Q: What does r2SCAN0 give for Sr5CaSe6 in P-62m (remark: doubtful: it includes the strain energy of another functional's geometry)?
A: The energy of mixing from CaSe and SrSe in the P63/mmc structure is 6.373 meV/atom.